DFT results

Within r2SCAN, substitutional Se on the O site (Se_O) in O4SnZn2 (P4_122, #91) (at the 8d position surrounded by 3 Zn and 1 Sn atoms at 2.04 Å on average) is found to have a d_NN(Se–O) at q = +4 of 1.81 Å, a Se off-site displacement, q = +4 of 1.66 Å, a d_NN(Se–O) at q = +2 of 1.90 Å, a Se off-site displacement, q = +2 of 0.62 Å, a d_NN(Se–Zn) at q = +1 of 2.39 Å and a Se off-site displacement, q = +1 of 0.40 Å.